Computed values

When the reaction Al-O + NH3 → Al-NH2 + H-O of one molecule with one Al-O bond in Al$_{2}$SiO$_{5}$ glass (one representative bond, d(Al–O) = 1.8 Å, forming ∠Al–O–Al = 123° and 127°, attacked Al bound to 4 O, leaving O to 3 Al) is calculated with transition-state theory on r2SCAN+rVV10 (remark: not checked against measurements; a learned potential made the glass; other bonds change too; may be several orders of magnitude too high; the search is unsure in glasses with a metal; includes the molecule's move from another atom, where it may react more easily; the attacked bond doesn't fully break; no tunnelling or back reaction), the log₁₀ of the elementary-step rate constant in s⁻¹ once the molecule has reached the bond, at 25 °C is 0.6.